DFT results

Task: estimate the PBE result for tetragonal Na5NiSO2 [P4/mmm, #123] ((100) biaxial strain, ε = +2%).
Answer: net moment 0.1 μB/atom

Task: estimate the WC result for tetragonal Fe3Co2Ni [P4/mmm, #123].
Answer: net moment 2.0 μB/atom

Task: estimate the revPBE result for tetragonal CrNbC2 [P4/mmm, #123].
Answer: net moment 0.5 μB/atom

Task: estimate the PBEsol result for a sheet of MnFeBr4.
Answer: net moment 1.5 μB/atom

Q: What does PBEsol give for CaMn2Te3 [P-3m1] (remark: not the ground state)?
A: The net moment is 1.6 μB/atom.

Task: estimate the r2SCAN0 result for tetragonal CdMn2O4 (cadmium manganite) [I4_1/a, #88] (remark: not the ground state).
Answer: net moment 1.1 μB/atom

Task: estimate the PBEsol result for cubic Cs2RuCl6 (cesium hexachlororuthenate(IV)) [Fm-3m, #225] ([001] axis strained by +1.5%, remaining dimensions unchanged).
Answer: net moment 0.2 μB/atom

Q: What does WC give for tetragonal MnFePd6 [P4/mmm, #123]?
A: The net moment is 1.1 μB/atom.